First-principles data

Task: estimate the HSE06 result for CoPd (space group P6̄m2, hexagonal).
Answer: net magnetic moment 1.2 μB per atom
When CoPd (Fm-3m) is measured, the saturation moment per atom is 1.16 μB (extrapolated to 0 K and infinite field, magnetic induction).

Task: estimate the rVV10+SOC result for an atomically thin sheet of neptunium(III) iodide (NpI₃) (space group Cmcm, orthorhombic) (3-layer).
Answer: net magnetic moment 0.9 μB per atom

Task: estimate the PBEsol result for the (110) surface plane of CrTiZrN₃ (space group I4mm, tetragonal) (8.7 Å thick).
Answer: net magnetic moment 0.4 μB per atom

Q: What does HSE06 give for the (110) surface of Hf2Zr2VN5 (space group C2/m) (11.9 Å film)?
A: The net magnetic moment is 0.1 μB per atom.

Task: estimate the LDA result for the (100) surface plane of double perovskite Sr₂IrCuO₆ (5.3 Å thick) (remark: not the ground state).
Answer: net magnetic moment 0.0 μB per atom

Task: estimate the r2SCAN+rVV10 result for the (100) surface plane of LaVNiP₂ (space group I4̄m2, tetragonal) (7.6 Å thick).
Answer: net magnetic moment 0.4 μB per atom

Q: What does r²SCAN give for Mn₂HfZr₂S₈ (space group C2/m, monoclinic)?
A: The net magnetic moment is 0.8 μB per atom.

Task: estimate the r2SCAN+rVV10 result for the (110) surface plane of FeRh₂In (space group Fm3̄m, cubic) (6.5 Å thick).
Answer: net magnetic moment 1.1 μB per atom

Q: What does PBEsol give for the (110) surface plane of MoCoSi (space group F4̄3m, cubic) (9.7 Å thick)?
A: The net magnetic moment is 0.0 μB per atom.

Task: estimate the HISS result for CaCoSb₂ (space group P4/nmm, tetragonal).
Answer: net magnetic moment 0.5 μB per atom

Task: estimate the TM result for the (101̄1) surface plane of Co₂PdNi₂ (space group R3̄m, rhombohedral) (4.4 Å thick).
Answer: net magnetic moment 1.1 μB per atom

Q: What does PBEsol+D3(BJ)+U give for EuZn2SiGe (space group Cmcm)?
A: The net magnetic moment is 1.4 μB per atom.

Task: estimate the r²SCAN result for the (101̄1) surface plane of europium (Eu) (space group P6₃/mmc, hexagonal) (11.6 Å thick).
Answer: net magnetic moment 8.1 μB per atom

Q: What does rev-vdW-DF2 give for the (100) surface plane of LaMnSi (space group P4/nmm, tetragonal) (10.0 Å thick)?
A: The net magnetic moment is 0.6 μB per atom.

Q: What does PBEsol give for the (110) surface plane of RhCo₄ (space group I4/mmm, tetragonal) (7.2 Å thick)?
A: The net magnetic moment is 1.6 μB per atom.

Q: What does PBEsol give for EuMgAl₃ (space group F222, orthorhombic)?
A: The net magnetic moment is 1.4 μB per atom.